DFT results

* reaction Rh(EtCp)* + H* → Rh* + EtCpH* on Rh(111), EtCpH: 1-ethylcyclopentadiene: r²SCAN+rVV10//rev-vdW-DF2 (remark: the same calculation in rev-vdW-DF2 missed its lab check; the saddle is only one stage's, and another may be higher; DFT didn't follow the whole path; the slab's lower magnetic state isn't used) activation barrier from the separately adsorbed reactants 1.43 eV
* GaN, calcium dopant on a gallium site, charge state -1: DFT (PBEsol) on-site force constant of Ca (softest direction) 12.8 eV/Å², on-site force constant of Ca (intermediate direction) 15.1 eV/Å², on-site force constant of Ca (stiffest direction) 15.1 eV/Å²
* amorphous indium-gallium oxide (3:1 In:Ga), O atom (of a hydroxyl; neighbours Ga at 2.12 Å (which has 5 O), In at 2.23 Å (5 O), In at 2.25 Å (5 O); H at 0.989 Å; 0.99 Å from the defect) at interstitial H (charge +1; as a hydroxyl; nearest metals In at 2.4 Å, Ga at 2.6 Å, In at 2.7 Å, In at 2.9 Å and Ga at 3.2 Å), broadened by 1 eV, energy scale aligned to the experimental peak of ZnO: LAK with a full core hole on r²SCAN geometries (remark: such values missed their lab check; a learned potential made the glass) onset of the O K-edge absorption (where the cross-section reaches 0.25 Mb) 533.69 eV, centroid of the O K-edge absorption (over 528 to 548 eV) 539.12 eV, peak energy of the O K-edge absorption (1st of 2 peaks) 537.6 eV, peak energy of the O K-edge absorption (2nd of 2 peaks) 539.7 eV
* dissociative attachment process e + RuBr2(CO)4 → Br + RuBr(CO)4⁻ in the gas phase: ωB97M-V//ωB97X-D3(BJ) (remark: not checked against measurements) thermochemical threshold energy at 0 K -0.01 eV